DFT results

With PET-OMat-S (machine-learned potential), we obtain for ordered AlAs0.5P0.5 (Pmc2_1) a formation energy referenced to the P63mc phases of AlAs and AlP of 3.314 meV atom⁻¹.